Calculated properties

With r2SCAN+U, we obtain for CrGeWO6 [P42nm, No. 102] a bulk modulus divided by modulus of rigidity of 1.91, a longitudinal sound velocity v_L of 7.68 km s⁻¹, a speed of sound (transverse waves) of 4.26 km s⁻¹, an average elastic wave velocity v_m of 4.75 km s⁻¹, a Debye temp. of 652 K and a theoretical minimum κ_L of 1.9 W/m·K.